| compound | system | method | remark | initial-state In 1s binding-energy shift (relative to its element's mean in the defect-free film) [eV] | initial-state In 1s binding-energy shift (relative to the same atom without the defect) [eV] |
|---|---|---|---|---|---|
| amorphous InGaZnO4 of low density (5.24 g/cm³) | In atom (bonded to 4 O; to 5 O without the defect; 2.23 Å from the defect) at an O vacancy (charge +2; the missing O was bonded to 1 In and 3 Zn; nearest metals In at 2.2 Å, Zn at 2.3 Å, Zn at 2.4 Å, Zn at 2.5 Å and Ga at 3.6 Å) | r2SCAN meta-GGA | not checked against measurements; a learned potential made the glass; includes a lasting rearrangement of the glass; without the cell's charged background, about 0.2 eV higher per unit of positive charge; with the core hole its sign may differ | -0.02 | 0.17 |